Simulation summary

* Rh5Ni (space group P4/mmm), (110) surface, 7.5 Å film: BEEF-vdW work function φ 5.3 eV
* tetragonal NiAu4Zn3 (space group P4/mmm), (110) slab, thickness t = 6.6 Å: SOGGA work function φ 4.9 eV